First-principles data

compound  case  method  remark  reactant adsorption energy (negative if bound) [eV]  energy of reaction (infinitely separated reactants to product) [eV]
(100) surface of Si0.5Ge0.5 in the 2×1 reconstruction with one H at each end of every dimer  etch step (*Ge)(*Si)(*SiH)GeH + HF(g) → (*Ge)(*Si)GeHF + *SiH2 (HF breaking the Ge-Si dimer bond), Ge with H at 1.54 Å, Si at 2.40 and 2.46 Å and Ge at 2.44 Å in the initial state, 2.46 Å bond ruptured, 1.22 nm² per cell  r2SCAN+rVV10  not checked against measurements; one random arrangement of the alloy  -0.24  -0.48